{"compound": "NbMoO4", "system": "atomically thin sheet, biaxially strained in plane by +2.4%", "method": "DFT (PBEsol)", "electronic density of states near the Fermi level (within about 0.2 eV) [states/eV per atom]": 0.307, "strain energy E_s [meV/atom]": 25.09, "avg. in-plane σ_2D (tension > 0) [N/m]": 6.854}
{"compound": "tetragonal CaLiNiP2", "space_group": "I-4m2", "method": "DFT (r2SCAN)", "electronic density of states near the Fermi level (within about 0.2 eV) [states/eV per atom]": 0.252}
{"compound": "ScVSiGe", "space_group": "Pmc21", "system": "-0.8% biaxial strain in the (100) plane", "method": "rVV10", "electronic density of states near the Fermi level (within about 0.2 eV) [states/eV per atom]": 0.389}
{"compound": "trigonal HfNbCN", "space_group": "P3m1", "system": "keeping the HfZrCN lattice", "method": "DFT (PBE)", "electronic density of states near the Fermi level (within about 0.2 eV) [states/eV per atom]": 0.179, "Fermi velocity averaged over the Fermi surface [10⁵ m/s]": 4.347, "orientationally averaged unscreened plasma frequency [eV]": 2.939, "basal-plane Drude plasma energy ħω_p [eV]": 2.427, "Drude plasma energy ħω_p along the c axis [eV]": 3.759, "mean ρ_0 × λ over crystal directions [10⁻¹⁶ Ω m²]": 30.07}
{"compound": "rhombohedral CSi3", "space_group": "R3m", "system": "(0001) in-plane biaxial strain of +2.4%, no out-of-plane cell relaxation", "method": "DFT (PBEsol)", "electronic density of states near the Fermi level (within about 0.2 eV) [states/eV per atom]": 0.207, "Fermi velocity averaged over the Fermi surface [10⁵ m/s]": 6.919, "average in-plane stress (tensile positive) [GPa]": 3.706}
{"compound": "trigonal HfNbTiN3", "space_group": "P3m1", "method": "DFT (PBEsol)", "electronic density of states near the Fermi level (within about 0.2 eV) [states/eV per atom]": 0.375}
{"compound": "rhombohedral WMo", "space_group": "R-3m", "method": "DFT (PBEsol)", "electronic density of states near the Fermi level (within about 0.2 eV) [states/eV per atom]": 0.756, "Fermi velocity averaged over the Fermi surface [10⁵ m/s]": 6.842}
{"compound": "hexagonal TiS", "space_group": "P-6m2", "method": "DFT (PBEsol)", "remark": "doubtful", "electronic density of states near the Fermi level (within about 0.2 eV) [states/eV per atom]": 0.201}
{"compound": "InAs", "space_group": "Immm", "system": "on the lattice of InSb", "method": "revPBE", "electronic density of states near the Fermi level (within about 0.2 eV) [states/eV per atom]": 0.449, "Fermi velocity averaged over the Fermi surface [10⁵ m/s]": 10.20}
{"compound": "cubic KSc3VP4", "space_group": "P-43m", "system": "-1.2% isotropic strain within the (001) plane", "method": "DFT-LDA", "electronic density of states near the Fermi level (within about 0.2 eV) [states/eV per atom]": 1.115, "strain energy E_s [meV/atom]": 1.351, "average in-plane stress (tensile positive) [GPa]": -0.706}
{"compound": "Mg2NbTe2", "space_group": "P63/mmc", "method": "optB88-vdW", "remark": "doubtful", "electronic density of states near the Fermi level (within about 0.2 eV) [states/eV per atom]": 1.605}
{"compound": "orthorhombic VNbO4", "space_group": "Cmmm", "method": "DFT (PBEsol)", "electronic density of states near the Fermi level (within about 0.2 eV) [states/eV per atom]": 0.572, "maximum local spin moment [μ_B]": 1.486, "energy difference ΔE with respect to the Pc phase [meV/atom]": 17.31}